orthorhombic ScHS2 (Cmc2_1, No. 36) was studied in PET-OMat-S+D3(BJ) (machine-learned potential), where its wavenumber of the lowest-lying optical phonon at the Brillouin zone centre (negative if imaginary) equals 91.58 cm^-1.
CuPt-ordered In2PAs (R3m) was studied in PET-OMat-S+D3(BJ) (machine-learned potential), where its single-crystal elastic constant C44 equals 24.53 GPa, its VRH Poisson's ratio equals 0.293, its Vickers hardness (empirical model) equals 4.234 GPa, its polycrystalline P-wave velocity equals 4.315 km s⁻¹, its transverse sound velocity v_t of the polycrystalline aggregate equals 2.333 km s⁻¹ and its Debye temperature Θ_D from the average sound velocity equals 258.3 K.